DFT results

As2 K2 Si1 (space group Ibam)
functional: r2SCAN
crystal density: 2.87 g/cc
cohesive energy: 3.01 eV per atom

SbOI (space group P4/nmm)
functional: vdW-DF3-opt2
V/N: 23.2 Å³/atom

Ba2 Bi1 Sb2 (space group Immm)
functional: r2SCAN+rVV10, from the Fermi surface
direction-averaged plasma frequency: 3.70 eV

4H-SiC
functional: r2SCAN+rVV10
computed direct gap E_g^dir: 3.75 eV
expt.: SiC (3C, F-43m): smallest direct gap = 6.0 eV (298 K)